First-principles data

monoclinic Y2LuO4I in C2/m; HSE06; calculated bandgap 5.48 eV
BaPbO2 in Cc; r²SCAN+rVV10; formation energy per atom -2.11 eV/atom
Na8Li15F23 in P-1; r²SCAN+rVV10; net magnetization 0.00 Bohr magnetons per atom
orthorhombic ordered Cs0.5Na0.5O in Pmmn; r2SCAN; cell volume per atom 18.0 Å³ per atom
hexagonal AuCaAs in P63/mmc; r2SCAN; mass density 7.72 g cm⁻³; ΔE vs. competing phases -122 meV per atom; atomization energy per atom 3.78 eV/atom; electronic DOS g(EF) 0.03 per eV per atom
hexagonal RbBr (rubidium bromide) in P63/mmc; r²SCAN+rVV10; formation energy per atom -1.96 eV/atom; vs lab value: RbBr (cubic, Fm-3m): formation enthalpy = -394.6 kJ/mol (298 K)
RbBeNbO4 in P63; HSE06; calculated Eg (direct) 6.17 eV
Cs2CdO2 in Pbcn; r²SCAN+rVV10; net magnetization 0.00 Bohr magnetons per atom
tetragonal Bi2MnMgBa in I-4m2; r2SCAN; formation energy per atom -0.64 eV/atom
monoclinic CdNa2Se2 in C2/m; HSE06; calculated bandgap 2.11 eV
cubic BPS3 in P213; DD-r²SCANH; calculated bandgap 4.33 eV
Cs2VBr6 in I4/mmm; r²SCAN+U (remark: the magnetic order is undecided); largest atomic magnetic moment 1.09 μB; saturation magnetization 0.04 T; FM stabilisation energy against the most favourable competing order 0.0 meV per magnetic atom
monoclinic ordered ThSe1.5S0.5 in P21; HSE06; calculated bandgap 2.40 eV
Ni2AlSi in Fm-3m; PBE; formation energy per atom -0.53 eV/atom
cubic Pb3TlCl9 in Pm-3m; r2SCAN; ε∞ (r2SCAN) 7.20
monoclinic Nb2Ta3ZrN3 in Cm; PBE; mass density 11.48 g cm⁻³; ΔE vs. competing phases 13 meV per atom; atomization energy per atom 7.70 eV/atom; electronic DOS g(EF) 0.33 per eV per atom
orthorhombic CrNaO3 in Pnma; r²SCAN+U; calculated Eg (direct) 0.27 eV
cubic YbCsCl3 in Pm-3m; PBE; cell volume per atom 32.9 Å³ per atom
NH4PBr4 in P-1; r²SCAN+D4; cell volume per atom 21.0 Å³ per atom
Cs4Mn3Br12 in Im-3m; r²SCAN+U; largest atomic magnetic moment 4.22 μB; saturation magnetization 0.24 T; magnitude of the spin polarization at the Fermi level 100 %; FM stabilisation energy against the most favourable competing order 73 meV per magnetic atom
double perovskite barium nickel tungstate; r²SCAN+U; mass density 7.70 g cm⁻³; ΔE vs. competing phases -31 meV per atom
cubic Ni4DyB4 in F-43m, no spin; PBE; mass density 8.11 g cm⁻³; electronic DOS g(EF) 0.27 per eV per atom
triclinic PdNa4O3 in P-1; r2SCAN; calculated Eg (direct) 1.62 eV
tetragonal PtTl2I4Cl2 in P42/mnm; r²SCAN+rVV10; net magnetization 0.00 Bohr magnetons per atom
K2CuNbSe4 in Fddd; r²SCANh; cell volume per atom 29.5 Å³ per atom
tetragonal Li2MgSiO4 (lithium magnesium orthosilicate) in I-4; r2SCAN; formation energy per atom -2.80 eV/atom
BaSn4AsTe4 in R-3m; r2SCAN; cell volume per atom 32.5 Å³ per atom
monoclinic ReFeCe2N6 in P21/c; r2SCAN; net magnetization 0.22 Bohr magnetons per atom
monoclinic AuLa3I3 in P21/m; PBE; net magnetization 0.00 Bohr magnetons per atom
rhombohedral VOBr (vanadium(III) oxybromide) in R-3m, transition: Curie; r²SCAN+rVV10 fit to orders; Curie-Weiss temperature from energy mapping 46 K; magnon band width W_mag (fit to spin configurations) 20 meV
monoclinic NaTeO2Cl in P21/m; HSE06; net magnetization 0.00 Bohr magnetons per atom
rhombohedral Co12CeB6 in R-3m; r2SCAN; formation energy per atom -0.26 eV/atom